Calculated properties

| formula | space group | case | functional | remark | result |
|---|---|---|---|---|---|
| hydroxylated (001) surface of monoclinic HfO2 with 7.6 bridging OH groups per nm² | - | N atom (in C9H24HfN3; bonded to 2 C and Hf; one of 2 alike) of the adsorbed product of the step O-H* + Hf(NEtMe)4 → O-Hf(NEtMe)3* + HNEtMe, coverage 0.95 per nm² | r2SCAN ΔSCF on r2SCAN+rVV10 geometries | its lab check passed, but had no case like this; the product may have lower forms | N 1s BE (vs. E_vac of the adsorbate-free surface, one-point calibration to experiment) 402.31 eV |
| amorphous phase of InGaZnO4 (3 K/ps quench) | - | O atom (neighbours Ga at 1.80 Å (which has 4 O), In at 2.08 Å (6 O), In at 2.31 Å (5 O)), defect-free, quenched sample 1, 1 eV broadening, energy scale calibrated to ZnO's measured peak | LAK with a full core hole on r2SCAN geometries | such values missed their lab check; a learned potential made the glass | photon energy at which the O K-edge absorption cross section first reaches 0.25 Mb 531.64 eV; spectral centroid E_c of the oxygen K-edge absorption in the range 528 to 548 eV 538.35 eV; energy position of peak 1 of 2 in the O K-edge X-ray absorption near-edge structure 533.1 eV; O K-edge NEXAFS peak energy (2nd peak out of 2) 537.7 eV |
| dissociative electron attachment to gas-phase HNiPr2 yielding (CH3)2CHNHC(CH3)2⁻ + H | - | parent molecule: diisopropylamine | CCSD(T)//ωB97X-D3(BJ) | not checked against measurements | thermodynamic threshold energy at 0 K 3.89 eV |
| gallium(III) phosphide (GaP) | F-43m, No. 216 | Y substituting for Ga at the (111) coherent twin boundary, a rotation twin, charge 0 | PBEsol on rescaled r2SCAN geometries (VASP) | not checked against measurements | ΔE_seg (site adjacent to the fault plane, nearest position, negative = segregation favored) -0.058 eV; minimum segregation energy among sites near the fault, negative if attractive -0.111 eV |
| isolated slab with 6 metal-atom layers built from bulk P42/nmc Hf0.5Zr0.5O2 in the (001) orientation | - | indexed on a 3.6 × 3.6 × 5.2 Å cell, Hf and Zr in alternate planes, at +1.5% biaxial strain, bare, held to its symmetry | r2SCAN+rVV10 | not checked against measurements; keeps its phase only while its symmetry is held; the k-mesh can miss a band edge | electron affinity (EA) based on the bulk conduction band edge, averaged over the top and bottom surfaces 3.51 eV |
| bare (111) face of Pt | - | one impact of a neutral 4 eV Xe atom, incident at 45° from the normal, on a line that passes 1.08 Å from Pt at the top and 1.87 Å from Pt at the top, slab at 0 K, depths below the host's highest atom, negative above it | r2SCAN molecular dynamics | one trajectory, not a mean | instantaneous projectile kinetic energy (t = 161.1 fs) 1.93 eV; instantaneous projectile kinetic energy (t = 173.1 fs) 1.87 eV; instantaneous projectile kinetic energy (t = 245.1 fs) 2.55 eV; instantaneous projectile kinetic energy (t = 281.1 fs) 2.61 eV; instantaneous projectile kinetic energy (t = 317.1 fs) 2.60 eV; instantaneous projectile kinetic energy (t = 389.1 fs) 2.53 eV |
| gas-phase reaction [ZnMe(NEt2)]2 → 2 ZnMe(NEt2) | - | - | r2SCAN-D4//PBE0-D3(BJ) | not checked against measurements | dissociation enthalpy ΔH at 298 K 110.2 kJ mol⁻¹ |
| P63mc ZnO containing 1.2×10²¹ cm⁻³ of Si_Zn substitutional defects (2.78% of Zn sites) | - | periodic array of neutral dopants, at the undoped r2SCAN lattice, no spin-orbit coupling | LAK on r2SCAN geometries | the same calculation in HSE06 missed its lab check | calculated doping-induced band gap change between the host-like band edges -0.096 eV |
| diamond cubic silicon | Fd-3m, No. 227 | Sc in an interstitial position (Sc_i), charge +2, spin 1/2, about C3v symmetry, nucleus: Si with 4 Si at 2.35 to 2.47 Å and 1 Sc at 2.77 Å, 2.77 Å from the atom with the most spin, mean of 3 alike | DFT-HSE06 | - | integrated spin magnetization in the atom's Voronoi volume 0.024 electrons; l = 0 projected spin population in the atom's PAW sphere -0.001 electrons; local p-channel spin population (PAW-sphere projection) -0.001 electrons; integrated d spin density inside the atomic PAW sphere 0.003 electrons |
| dissociation of adsorbed CH2 into CH* and H* on Al-terminated Al3Ti(110) | - | - | harmonic transition-state theory on r2SCAN+rVV10//rev-vdW-DF2 | the same calculation in rev-vdW-DF2 missed its lab check on barriers | log10 of the rate constant of the forward reaction in s⁻¹ at 200 °C 6.9; log10 of the rate constant of the forward reaction in s⁻¹ at 300 °C 7.9; log10 of the rate constant of the forward reaction in s⁻¹ at 400 °C 8.7; log10 of the reverse rate constant in s⁻¹ at 300 °C, per site at unit coverages 9.7 |
| bare amorphous Al2O3 substrate | - | surface Al atom (bonded to 3 O, and to Cl of the adsorbate; 0.2 Å below the adsorbate-free surface's top heavy atom) beside reacted HfCl4 (split into Cl3Hf (on Al and O) and Cl (on Al)), coverage 0.90 per nm² | HSE06 ΔSCF on r2SCAN+rVV10 geometries | its lab check passed, but had no case like this; one small patch, and a learned potential made the glass; its calibration, in a metal, may not carry over; other products may be lower | Al 2p3/2 BE (vs. E_vac of the adsorbate-free surface, one-point calibration to experiment) 80.55 eV |
| α-quartz silicon dioxide | - | As at the O position (As_O), charge +1, atom: O with 2 Si at 1.66 to 1.67 Å, 2.6 Å from the defect | r2SCAN ΔSCF | such values missed their lab check; the ground state's spin is unsure | O 1s core-electron binding energy shift (ΔCEBE) relative to the pristine lattice 1.06 eV; initial-state term of ΔE_B(O 1s) (defective minus perfect crystal) 1.79 eV; final-state term of the O 1s CLS (referenced to the defect-free bulk) -0.73 eV |
| amorphous form of Ga2O3 | - | O atom (bonded to 3 Ga; 3.78 Å from the defect) at an O vacancy (charge +2; the missing O was bonded to 3 Ga; nearest metals Ga at 1.9 Å, Ga at 2.1 Å, Ga at 2.3 Å, Ga at 3.0 Å and Ga at 3.1 Å) | DFT-r2SCAN | such values missed their lab check; a learned potential made the glass; includes a lasting rearrangement of the glass | ¹⁷O quadrupole coupling C_Q (eQV_zz/h) 5.80 MHz; quadrupole asymmetry parameter η 0.56 |
| the reaction Zn(C2H5)Cl* → Zn(C2H5)* + Cl* on Ir(111) | - | - | rev-vdW-DF2 | this method puts whole depositions too far uphill; a bond is so stretched that an adsorbate may be little more than its pieces | reaction energy E_rxn, non-interacting separate adsorbates -0.22 eV |
| bixbyite In2O3 | Ia-3 | Fe on In's site, charge +1, spin 2, on the In site with 6 O at a mean 2.19 Å, about C2 symmetry, nucleus: In with 6 O at 2.12 to 2.29 Å, 3.33 Å from the atom with the most spin, mean of 2 alike | DD-PBE0 on HSE06 geometries | the isotropic part lacks core polarization | ¹¹⁵In isotropic hyperfine constant 15.2 MHz; anisotropic ¹¹⁵In hyperfine interaction constant b (A∥ = a + 2b) 1.14 MHz |
| gas-phase reaction Si(CH3)3(OCH3) + SiH(NH2)3 → SiH(CH3)3 + Si(NH2)3(OCH3) | - | second reactant: a molecular model of a hydride on nitride; surface modeled: silicon nitride | ωB97X-D3(BJ) | - | newly formed Si–H bond distance in product 1 1.49 angstrom; Si–H Mayer bond order in the first product (new bond) 0.94; Hirshfeld stockholder charge on the first product's silicon atom 0.36 e; newly formed Si–O bond distance in product 2 1.65 angstrom; Mayer bond index for the Si-O bond formed in the second product 1.14; Hirshfeld atomic charge of Si in the second reaction product 0.49 e |
| dissociation of gaseous In(SiCl3)Cl2 into InCl2 and SiCl3 | - | - | r2SCAN-D4//ωB97X-D3(BJ) | not checked against measurements | BDE at 0 K 2.28 eV |
| aqueous reaction between the OH⁻ anion and Si(OH)3-CH2CH2SiH3 (a cluster analogue of SiC or SiCO) that breaks the Si–C linkage | - | 3 further explicit waters, etchant at 1 mol/L, associative path | LC-ωPBE-D3(BJ)/SMD//B3LYP-D4 | this method missed its lab check | Gibbs energy change ΔG for forming the prereaction complex from the separated reactants at 25 °C -10.5 kJ mol⁻¹; activation free energy from the separated reactants to the first transition state (Si–O bond formation) at 25 °C 62.6 kJ mol⁻¹; Gibbs free energy of the intermediate (adduct) relative to the separated reactants at 25 °C 35.6 kJ mol⁻¹; G_rel(TS2) at 25 °C (Si–C bond rupture and H transfer, separated reactants = 0) 149.5 kJ mol⁻¹; Gibbs free energy of the product complex relative to the separated reactants at 25 °C -97.1 kJ mol⁻¹ |
| TiCl2_ad + H_ad → TiCl_ad + HCl_ad on TiSi(210) (Si-terminated, b < c < a) | - | - | harmonic transition-state theory on optB88-vdW//rev-vdW-DF2 | the same calculation in rev-vdW-DF2 missed its lab check on barriers; a stray imaginary mode, so a lower structure may lie near; no saddle was found on the path | log10 of the forward rate constant in s⁻¹ at 200 °C, per site at unit coverages -12.0; log10 of the forward rate constant in s⁻¹ at 300 °C, per site at unit coverages -7.0; log10 of the forward rate constant in s⁻¹ at 400 °C, per site at unit coverages -3.5; log10 of the reverse rate constant in s⁻¹ at 300 °C, per site at unit coverages 12.5 |
| S-decorated O vacancy near the interface of amorphous SiO2 on amorphous InGaZnO4 (interface model 2) | - | 1.3 Å into the amorphous InGaZnO4 from interface 2 | HISS | one site in one model; includes a wider rearrangement of the stack; an unsure charge correction; its depth differs with its charge; the same calculation in HSE06 missed its lab check | (+4/+2) charge transition level above the a-InGaZnO4 VBM 2.40 eV |
| Σ65 (740)[001] symmetric tilt grain boundary in fcc Cu | - | - | DFT-PBEsol | the same calculation in r2SCAN missed its lab check | grain-boundary energy, γ_GB 1.005 J m-2 |
| an isolated pair of neutral Cl and As atoms | - | lowest electronic state found, relative to the separate atoms | scalar-relativistic LDA | not checked against measurements | pair potential V(r) at r = 1.1 Å 60.52 eV; pair potential V(r) at r = 1.2 Å 37.84 eV; pair potential V(r) at r = 1.3 Å 22.56 eV; pair potential V(r) at r = 1.4 Å 12.44 eV; pair potential V(r) at r = 1.5 Å 5.862 eV; pair potential V(r) at r = 1.6 Å 1.648 eV |
| gas-phase dissociation ZrCpCl3⁺ → ZrCl3 + Cp⁺ | - | - | ωB97M-V//ωB97X-D3(BJ) | not checked against measurements | E_diss at 0 K 3.23 eV |
| gas-phase dissociative ionization e⁻ + WO(OMe) → WO⁺ + OCH3 + 2 e⁻ | - | - | ωB97M-V//ωB97X-D3(BJ) | not checked against measurements | thermodynamic threshold energy at 0 K 12.35 eV |